* wurtzite BeO with Zn on 50% of the cation sites, stress-free, one quasi-random Be24Zn24O48 cell, uniform polarization reversal through the layered hexagonal structure: DFT-r2SCAN spontaneous polarization (half the charge switched along c) 100.2 μC/cm²
* wurtzite AlN with 8.33% Y on the cation sublattice, (0001) film at +3% biaxial strain, one quasi-random Al44Y4N48 cell, uniform polarization reversal through the layered hexagonal structure: DFT-PBEsol spontaneous polarization (half the charge switched along c) 109.8 μC/cm²